Simulation summary

Ca3Zn8In in R3m | r2SCAN | states at the Fermi level 0.38 per eV per atom
ScMn2B6 in Immm | r2SCAN | states at the Fermi level 0.21 per eV per atom
CaAu4Ge2 in C2/m | r2SCAN | states at the Fermi level 0.19 per eV per atom
Y2Pd9Sn in P4/mmm | r2SCAN | states at the Fermi level 0.33 per eV per atom
TiTaCo2Ir2Zn2 in P-4m2 | r2SCAN | states at the Fermi level 0.28 per eV per atom
Ca4Cu3Am2O8Cl4 in I4/mmm | r2SCAN+U+rVV10 | states at the Fermi level 0.21 per eV per atom
La3AgIn3Ge2 in P-62m | r2SCAN | states at the Fermi level 0.56 per eV per atom
VFeNiRu in Pmmm | r2SCAN | states at the Fermi level 0.66 per eV per atom
ErHg3 in P63/mmc | r2SCAN | states at the Fermi level 0.44 per eV per atom
TaNb2Ge6 in C222 | r2SCAN | states at the Fermi level 0.45 per eV per atom
LaZn in Pmma | r2SCAN | states at the Fermi level 0.99 per eV per atom
BaRhAl9 in P63/mmc | r2SCAN | states at the Fermi level 0.38 per eV per atom